Computed values

With GW (G0W0 from PBEsol), we obtain for a sheet of trigonal Al2 Mg2 Se5 (P-3m1) (number of layers: 2) a calculated band gap of 2.74 eV.